Crystal; Space group; Case; Theory; Result; experimental value
Ge7Si; P3m1; +0.5% biaxial strain in the (0001) plane; GFN1-xTB (tight binding); V/N 24.2 Å3/atom; -
TiS2 (titanium(IV) sulfide); I-42d; -; PBEsol; "mass per unit volume 2.574 g cm⁻³; ⟨dNN⟩ 2.260 Å; cell length a 5.387 Å; c 9.956 Å; mean distance between the titanium site and the 4 closest atoms 2.260 Å"; TiS2 (CdI2 type, P-3m1): density = 3.242 g/cm³ (single crystal, measured density)